free-standing (011) slab of polar orthorhombic (Pca21) Hf₀.₅Zr₀.₅O₂ with 8 cation layers, polarization along the c axis, alternating Hf/Zr layers, coverage of 2 H₂O per 37 Å² on each surface by one-shot HSE06 on r²SCAN+rVV10 orbitals and geometries (remark: the same calculation in r2SCAN+rVV10 missed its lab check; includes the effect of the field from its faces' net charge; the bare film is only metastable; it may have no barrier to the lower form; only metastable) -> average adsorption energy E_ads per H₂O molecule, referenced to the clean slab (negative if favourable) -1.502 eV